Simulation summary

the gas-phase dissociative ionization e⁻ + SiMeBr2 → SiBr2⁺ + CH3 + 2 e⁻
functional: r2SCAN-D4//ωB97X-D3(BJ)
remark: not checked against measurements
thermodynamic threshold energy at 0 K: 11.12 eV

gas-phase dissociative electron attachment e⁻ + IrCp(CO)2 → Ir(CO)2⁻ + Cp
functional: ωB97M-V//ωB97X-D3(BJ)
remark: not checked against measurements; far from the other functionals
thermodynamic threshold energy at 0 K: 2.39 eV

ScH⁺ + H + 2e⁻ channel in electron ionization of gaseous ScH2
functional: CCSD(T)//ωB97X-D3(BJ)
remark: not checked against measurements
thermodynamic threshold energy at 0 K: 9.14 eV

gas-phase reaction e + MoHCl2 → MoHCl + Cl⁺ + 2e
functional: r2SCAN-D4//ωB97X-D3(BJ)
remark: not checked against measurements
thermodynamic threshold energy at 0 K: 17.04 eV

the gas-phase ion-pair formation e⁻ + SiMe2(NEtMe) → SiMe(NEtMe)⁺ + CH3⁻ + e⁻
functional: ωB97M-V//ωB97X-D3(BJ)
remark: not checked against measurements
thermodynamic threshold energy at 0 K: 9.39 eV

the gas-phase dissociative electron attachment e⁻ + CH2FCH=CH2 → CHFCHCH2⁻ + H, parent molecule: 3-fluoropropene
functional: B2GP-PLYP-D3(BJ)//ωB97X-D3(BJ)
remark: not checked against measurements
thermodynamic threshold energy at 0 K: 3.00 eV

the gas-phase ion-pair formation e⁻ + SnH2(py) → SnH2⁻ + pyridine⁺ + e⁻, py: pyridine
functional: PBE0-D3(BJ)//ωB97X-D3(BJ)
remark: not checked against measurements
thermodynamic threshold energy at 0 K: 8.66 eV

GeOF⁺ + F + 2e⁻ channel in electron ionization of gaseous GeOF2
functional: CCSD(T)//ωB97X-D3(BJ)
remark: not checked against measurements
thermodynamic threshold energy at 0 K: 14.80 eV

the gas-phase dissociative electron attachment e⁻ + SeOBr → SeO⁻ + Br
functional: ωB97M-V//ωB97X-D3(BJ)
remark: not checked against measurements
thermodynamic threshold energy at 0 K: 0.26 eV

gas-phase dissociative ionization e⁻ + TiCl3(NEt2) → TiCl2(NEt2)⁺ (rearranged) + Cl + 2 e⁻
functional: ωB97M-V//ωB97X-D3(BJ)
remark: not checked against measurements
thermodynamic threshold energy at 0 K: 11.43 eV

the gas-phase dissociative electron attachment e⁻ + SbFCl2 → SbFCl⁻ + Cl
functional: CCSD(T)//ωB97X-D3(BJ)
remark: not checked against measurements; a ground state's spin is unsure
thermodynamic threshold energy at 0 K: 1.83 eV

the gas-phase dissociative electron attachment e⁻ + MoO(OMe) → MoO⁻ + OCH3
functional: PBE0-D3(BJ)//ωB97X-D3(BJ)
remark: not checked against measurements; a ground state's spin is unsure
thermodynamic threshold energy at 0 K: 3.41 eV

gas-phase ion-pair formation e⁻ + Ga(iPr)2 → Ga(iPr)⁺ + iPr⁻ + e⁻
functional: PBE0-D3(BJ)//ωB97X-D3(BJ)
remark: not checked against measurements
thermodynamic threshold energy at 0 K: 8.40 eV

the gas-phase dissociative ionization e⁻ + MeOH → CH3⁺ + OH + 2 e⁻, parent molecule: methanol
functional: PBE0-D3(BJ)//ωB97X-D3(BJ)
thermodynamic threshold energy at 0 K: 13.80 eV

reaction PH2F(g) + e⁻ → PH2⁻(g) + F(g)
functional: r2SCAN-D4//ωB97X-D3(BJ)
remark: not checked against measurements
thermodynamic threshold energy at 0 K: 3.48 eV

the gas-phase dissociative electron attachment e⁻ + HfF4(NH3) → HfF4⁻ + NH3
functional: PBE0-D3(BJ)//ωB97X-D3(BJ)
remark: not checked against measurements
thermodynamic threshold energy at 0 K: 0.57 eV

gas-phase dissociative ionization e⁻ + IrCp(PH3) → Ir(PH3)⁺ + Cp + 2 e⁻
functional: PBE0-D3(BJ)//ωB97X-D3(BJ)
remark: not checked against measurements
thermodynamic threshold energy at 0 K: 10.58 eV

the gas-phase ion-pair formation e⁻ + Ru(MeCp) → Ru⁺ + MeCp⁻ + e⁻
functional: B2GP-PLYP-D3(BJ)//ωB97X-D3(BJ)
remark: not checked against measurements; an atom's spin-orbit lowering may be too small
thermodynamic threshold energy at 0 K: 8.91 eV

the gas-phase dissociative electron attachment e⁻ + SiF4(thf) → SiF4⁻ + THF, thf: tetrahydrofuran
functional: r2SCAN-D4//ωB97X-D3(BJ)
remark: not checked against measurements
thermodynamic threshold energy at 0 K: 0.48 eV

the gas-phase ion-pair formation e⁻ + PdMe → Pd⁺ + CH3⁻ + e⁻
functional: B2GP-PLYP-D3(BJ)//ωB97X-D3(BJ)
remark: not checked against measurements
thermodynamic threshold energy at 0 K: 10.15 eV

gas-phase dissociative ionization e⁻ + GeMe(OMe)3 → GeMe(OMe)2 + OCH3⁺ (rearranged) + 2 e⁻
functional: r2SCAN-D4//ωB97X-D3(BJ)
remark: not checked against measurements
thermodynamic threshold energy at 0 K: 11.09 eV

gas-phase electron-impact dissociative ionization BF + e⁻ → B⁺ + F + 2e⁻
functional: PBE0-D3(BJ)//ωB97X-D3(BJ)
remark: not checked against measurements
thermodynamic threshold energy at 0 K: 16.32 eV

gas-phase electron-impact dissociative ionization e + Co(CO)2(NO)(OH2) → Co(CO)2(OH2)⁺ + NO + 2e
functional: r2SCAN-D4//ωB97X-D3(BJ)
remark: not checked against measurements
thermodynamic threshold energy at 0 K: 8.99 eV

gas-phase dissociative electron attachment e⁻ + BH2(vinyl) → BH(vinyl) + H⁻
functional: B2GP-PLYP-D3(BJ)//ωB97X-D3(BJ)
remark: not checked against measurements
thermodynamic threshold energy at 0 K: 3.86 eV

Br⁻ production by DEA to gas-phase SnBr2I with SnBrI as the neutral fragment
functional: PBE0-D3(BJ)//ωB97X-D3(BJ)
remark: not checked against measurements
thermodynamic threshold energy at 0 K: -1.64 eV

gas-phase dissociative attachment (e + Ru(CO)2(PF3) → PF3⁻ + Ru(CO)2)
functional: PBE0-D3(BJ)//ωB97X-D3(BJ)
remark: not checked against measurements
thermodynamic threshold energy at 0 K: 1.85 eV

gas-phase ion-pair formation e⁻ + W(iPr)F5 → W(iPr)F4⁺ + F⁻ + e⁻
functional: PBE0-D3(BJ)//ωB97X-D3(BJ)
remark: not checked against measurements
thermodynamic threshold energy at 0 K: 8.93 eV

ionizing electron–CuCl(NH3) collision producing CuCl + NH3⁺ + 2e in the gas phase
functional: PBE0-D3(BJ)//ωB97X-D3(BJ)
remark: not checked against measurements
thermodynamic threshold energy at 0 K: 11.80 eV

H⁻ production by DEA to gas-phase W(O)H with WO as the neutral fragment
functional: r2SCAN-D4//ωB97X-D3(BJ)
remark: not checked against measurements; a ground state's spin is unsure
thermodynamic threshold energy at 0 K: 2.41 eV

gas-phase dissociative electron attachment e⁻ + CH2=CMeCOOMe → CH3C(CH2)CO2⁻ + CH3, parent molecule: methyl methacrylate
functional: CCSD(T)//ωB97X-D3(BJ)
remark: not checked against measurements
thermodynamic threshold energy at 0 K: 0.31 eV

gas-phase dissociative ionization e⁻ + MeOCH2CH2OMe → CH3OCH2CH2OCH2⁺ (rearranged) + H + 2 e⁻, parent molecule: 1,2-dimethoxyethane
functional: ωB97M-V//ωB97X-D3(BJ)
thermodynamic threshold energy at 0 K: 10.19 eV

gas-phase dissociative ionization e⁻ + Sn(O)Me2 → SnMe2 + O⁺ + 2 e⁻
functional: ωB97M-V//ωB97X-D3(BJ)
remark: not checked against measurements
thermodynamic threshold energy at 0 K: 17.34 eV